Task: estimate the DFT-r2SCAN result for a (100)-oriented surface of MnFeAl₂ [I4̄m2, #119] (t_film = 3.6 Å).
Answer: DOS near E_F (about ±0.2 eV) 0.602 states/eV per atom, spin polarisation in the vicinity of the Fermi level -5.68 % and max. atomic spin moment m_s 3.459 Bohr magnetons

Task: estimate the DFT-HSE06 result for a (010) thin film of BaSr₂Ga₂Si₂ (~12 Å thick, indexed on the ordered crystal's axes, outermost Ba replaced by Na).
Answer: DOS near E_F (about ±0.2 eV) 0.266 states/eV per atom

Q: What does r²SCAN+D3(BJ) give for a 2D form of Ti₃Te₂ [I4/mmm, #139] (3-layer stack)?
A: The DOS near E_F (about ±0.2 eV) is 0.744 states/eV per atom.

Q: What does DFT-r2SCAN give for a (112̄0)-oriented surface of Zr₂O [P3̄m1, #164] (t_film = 6.5 Å)?
A: The DOS near E_F (about ±0.2 eV) is 0.708 states/eV per atom.

Task: estimate the rev-vdW-DF2 result for a (100) film of Sc2PdSi2 (about 13 Å thick (on the ordered crystal's own axes), with Lu for the outermost Sc).
Answer: DOS near E_F (about ±0.2 eV) 0.602 states/eV per atom

Task: estimate the DFT-HSE06 result for the (100) surface of TiV3 [P4/nmm] (6.0 Å film).
Answer: DOS near E_F (about ±0.2 eV) 0.744 states/eV per atom

Task: estimate the vdW-DF-C09 result for a (112̄0)-oriented surface of Zr₄Sb₂AsP [P3̄m1, #164] (t_film = 5.7 Å).
Answer: DOS near E_F (about ±0.2 eV) 0.404 states/eV per atom

Q: What does r²SCAN+SOC give for a (001)-oriented surface of NaCl-type scandium arsenide (t_film = 13.5 Å)?
A: The DOS near E_F (about ±0.2 eV) is 0.089 states/eV per atom.